Calculated properties

[PET-OMat-S (machine-learned potential)] HfNiGeSi in Pm (remark: without LO-TO splitting): maximum zone-center phonon frequency (no LO-TO splitting) = 349 cm⁻¹